{"formula": "TaNb₂VN₄", "sg": "P6̄m2, #187", "case": "neutral Ta-on-vanadium antisite (Ta(V)), 32-atom cell, chemical potentials of the pure elements", "xc": "r2SCAN+rVV10", "E_form [eV]": -0.39}
{"formula": "ZrVGe", "sg": "I4/mmm", "case": "(001) surface, 7.2 Å film", "xc": "DFT (LDA)", "remark": "doubtful: it includes the strain energy of another functional's geometry", "surface energy σ [J m-2]": 1.83}
{"formula": "Ni₃Sn₂Sb₂", "sg": "Cm, #8", "case": "(0 1 0) surface plane, 4.0 Å thick film", "xc": "PBEsol+DMFT", "max. long-lived d moment (PM state) [μB]": 0.064, "maximum equal-time d-shell moment [μB]": 0.971, "m*/m_band": 1.241}
{"formula": "CsScS2", "sg": "R-3m", "xc": "TPSSh", "calculated maximum gap around the Fermi energy [eV]": 2.390, "calculated energy of the lowest unoccupied state relative to the highest occupied state [eV]": 2.390}
{"formula": "SrPb₂O₂Cl₂", "sg": "C2/m, #12", "xc": "DFT-HSE06", "calculated bandgap [eV]": 3.37}
{"formula": "WTi7Si5Ge3", "sg": "Pm", "xc": "DFT-PBEsol", "density of states within about 0.4 eV of the Fermi energy [states/eV per atom]": 0.630}
{"formula": "Y₃MnAl₃Ge₂", "sg": "P6̄2m, #189", "case": "(101̄0) surface plane, 11.9 Å thick film", "xc": "PET-OMat-S (machine-learned potential)", "remark": "not the ground state", "surface energy σ [J m-2]": 1.17}
{"formula": "Hf₄Ru₇Si₆", "sg": "Im3̄m, #229", "case": "neutral Hf vacancy (VHf), 34-atom cell, chemical potentials of the pure elements", "xc": "DFT-PBEsol", "E_form [eV]": 4.56}
{"formula": "CaFeTaO₅", "sg": "C2/c, #15", "case": "neutral Fe-on-Ca antisite (FeCa), 32-atom simulation cell", "xc": "N12", "photon energy at which the absorption coefficient reaches 10 μm⁻¹ [eV]": 2.164, "589 nm reflectivity [%]": 22.28, "RI at 589 nm": 2.716, "absorption index k at 589 nm": 0.410, "RI at 193 nm": 1.562, "absorption index k at 193 nm": 1.124}
{"formula": "W₄Te₃Se₉", "sg": "P1, #1", "xc": "rVV10", "mean atomic volume [Å³ per atom]": 22.9}
{"formula": "Nb₇Ru₆B₈", "sg": "P6/m, #175", "case": "P atom occupying a B lattice site (PB) (6-fold site), 1 out of 16", "xc": "DFT-HSE06", "density of states within about 0.4 eV of the Fermi energy [states/eV per atom]": 0.318}
{"formula": "BaAg₂Al₂", "sg": "P4/nmm, #129", "case": "neutral Ag vacancy (VAg) (4-fold site), 30-atom cell, chemical potentials of the pure elements", "xc": "DFT-HSE06", "remark": "doubtful: it includes the strain energy of another functional's geometry", "E_form [eV]": 0.03}
{"formula": "orthorhombic tantalum(V) nitride", "case": "Ru atom occupying a Ta lattice site (RuTa) (site 2 of 2), 1 out of 18", "xc": "DFT-PBEsol", "remark": "doubtful: the moment doesn't fit the electron count, so bands are partly filled on this k-mesh", "total spin moment per cell [μB]": 1.222, "largest single-site spin moment (m_max) [μB]": 0.541}
{"formula": "TiNbCo4Al2", "sg": "P-4m2", "case": "Ag substituting for Ti, 1 in 4", "xc": "SevenNet-0 (machine-learned potential)", "substitution energy E_sub [eV]": 1.66}
{"formula": "MgPtCu4", "sg": "F-43m", "case": "Ag substituting for Mg, 1 in 4", "xc": "PET-OMat-S (machine-learned potential)", "substitution energy E_sub [eV]": 1.15}
{"formula": "Cu₄TeSeS₂", "sg": "P1, #1", "xc": "DFT-r2SCAN", "density of states within about 0.4 eV of the Fermi energy [states/eV per atom]": 0.241}
{"formula": "GdP₅", "sg": "P2₁/m, #11", "case": "(0 0 1) surface plane, 5.2 Å thick film", "xc": "PBEsol+SOC", "remark": "doubtful: the cells may differ in a second way, such as a distortion that only some of them made, so their differences needn't come from the stated change", "E_vac − EF [eV]": 4.80}
{"formula": "MnCo₃", "sg": "I4/mmm, #139", "case": "(1 0 0) surface plane, 6.9 Å thick film", "xc": "HSEsol", "remark": "doubtful: it includes the strain energy of another functional's geometry", "surface energy σ [J m-2]": 1.70}
{"formula": "Zr₆GaBi₂", "sg": "P6̄2m, #189", "case": "neutral Bi vacancy (VBi), 27-atom cell, chemical potentials of the pure elements", "xc": "DFT-HSE06", "remark": "doubtful: it includes the strain energy of another functional's geometry", "E_form [eV]": 4.40}
{"formula": "Mo₄WAl", "sg": "C2/m, #12", "xc": "DFT-PBEsol", "longitudinal wave velocity of the polycrystalline aggregate [km/s]": 6.097, "transverse sound velocity vt of the polycrystalline aggregate [km/s]": 3.268, "θD from the mean sound velocity [K]": 438.3}
{"formula": "In₃Zn₂Ga₁₀P₁₅", "sg": "P1, #1", "case": "near configuration", "xc": "r2SCAN+D3(BJ)", "calculated maximum gap around the Fermi energy [eV]": 1.810, "calculated energy of the lowest unoccupied state relative to the highest occupied state [eV]": 0.000}
{"formula": "BaAg2HfSe4", "sg": "I222", "case": "(001) surface, 4.2 Å film", "xc": "optB88-vdW", "valence band maximum below the vacuum level [eV]": 5.75}
{"formula": "kesterite Cu₂ZnGeTe₄", "case": "Fe atom occupying a Ge lattice site (FeGe), 1 out of 4", "xc": "DFT-PBEsol", "remark": "doubtful: the moment doesn't fit the electron count, so bands are partly filled on this k-mesh", "total spin moment per cell [μB]": 3.778, "largest single-site spin moment (m_max) [μB]": 3.065}
{"formula": "Mg₂CdZn₂O₅", "sg": "I4̄m2, #119", "case": "Sb atom occupying a Cd lattice site (SbCd), 1 out of 5", "xc": "DFT-PBEsol", "substitution energy E_sub [eV]": 1.30}
{"formula": "TaNb3Cr3", "sg": "P6mm", "xc": "DFT-PBEsol", "mean atomic volume [Å³ per atom]": 15.1}
{"formula": "PdAg₅Sn₂", "sg": "P3m1, #156", "case": "neutral Pd vacancy (VPd), 32-atom simulation cell", "xc": "DFT-r2SCAN", "density of states within about 0.4 eV of the Fermi energy [states/eV per atom]": 0.325}
{"formula": "Ni₄AgPdSn₈", "sg": "C2/m, #12", "xc": "MACE-MPA-0 (machine-learned potential)", "incompressibility [GPa]": 81}
{"formula": "Nb₅Mo₄Fe", "sg": "P4/mmm, #123", "xc": "DFT-r2SCAN", "calculated bandgap [eV]": 0.00}
{"formula": "CsRbAu₂O₂", "sg": "Immm, #71", "xc": "DFT-HSE06", "calculated bandgap [eV]": 2.61}
{"formula": "WCo₅", "sg": "P6̄2m, #189", "case": "(101̄0) surface plane, 7.5 Å thick film", "xc": "DFT-HSE06", "calculated bandgap [eV]": 0.00}
{"formula": "TiZrTaSe6", "case": "Co substituting for Ti in a sheet, 1 in 4", "xc": "optPBE-vdW", "calculated energy of the lowest unoccupied state relative to the highest occupied state [eV]": 0.000}
{"formula": "Ba₂AgZn₄Ge₃", "sg": "P4̄m2, #115", "case": "neutral Zn vacancy (VZn) (site 2 of 3), 40-atom cell, chemical potentials of the pure elements", "xc": "DFT-HSE06", "remark": "doubtful: it includes the strain energy of another functional's geometry", "E_form [eV]": 1.01}